Simulation summary

With rev-vdW-DF2, we obtain for vanadium oxydifluoride in Imm2, no. 44 (90-degree spiral spin configuration) a magnetization M of 0.00 μB/atom.
With r2SCAN+D3(BJ), we obtain for the vanadium molybdenum sulfide VMoS₄ in C2/m, no. 12 a DOS within ~0.4 eV of EF of 0.505 states/eV per atom.
With DFT (PBEsol), we obtain for Mn4OsGe in Cmmm (remark: doubtful) a frequency of the lowest Γ-point optical mode (negative values denote imaginary frequencies) of 102.6 cm^-1.
Calculations on the palladium platinum silver oxide PdPt₂AgO₆ in Cmmm, no. 65 (+2.4% (001) biaxial strain) with r2SCAN meta-GGA yield a DOS within ~0.2 eV of EF of 0.398 states/eV per atom, a total energy per atom referenced to zero strain of 13.96 meV atom⁻¹ and a ⟨σ∥⟩ (tension positive) of 8.003 GPa.